Calculated properties

A H–vacancy defect pair (H_i–v_Y) in cubic Y2O3 (charge -1, spin 1/2, on the Y site with 6 O at a mean 2.28 Å, about C1 symmetry, nucleus: Y with 6 O at 2.12 to 2.39 Å, 2.39 Å from the atom with the most spin) was studied in DD-PBE0 on HSE06 geometries (remark: this charge is never the stable one; the isotropic part lacks core polarization), where its isotropic ⁸⁹Y hyperfine coupling a equals 5.14 MHz and its axial ⁸⁹Y hyperfine coupling b (A∥ = a + 2b) equals 0.27 MHz.

wurtzite-structure GaN containing 8.33 at.% beryllium and 8.33 at.% hafnium relative to total cations (0 GPa, Ga40Be4Hf4N48 quasirandom supercell, single configuration) was studied in DFT-PBEsol (remark: not checked against measurements), where its longitudinal sound speed along c at open circuit equals 7.27 km/s.

Within DFT-HSE06, a H–Y defect pair (H_i–Y_Hf) in polar orthorhombic HfO2 (Pca21, orthorhombic) (lowest formation energy configuration for each q) (remark: not checked against measurements) is found to have a transition level above the valence band top at a hydrostatic volume change of -1.5% (0/-2) of 4.103 eV, a transition level above the valence band top at a hydrostatic volume change of +1.5% (0/-2) of 4.066 eV, a transition level above the valence band top at -2% biaxial strain in the (001) plane (0/-2) of 4.006 eV, a transition level above the valence band top at +2% biaxial strain in the (001) plane (0/-2) of 4.119 eV, a transition level above the valence band top at -1% strain under uniaxial stress along [100] (0/-2) of 4.053 eV and a transition level above the valence band top at +1% strain under uniaxial stress along [100] (0/-2) of 4.108 eV.

A Pt-for-Ni substitution in trigonal Al3Ni2 (P-3m1, trigonal) was studied in PBEsol on r²SCAN geometries (remark: not checked against measurements), where its solution energy (against bulk Pt and bulk Ni) equals -0.72 eV.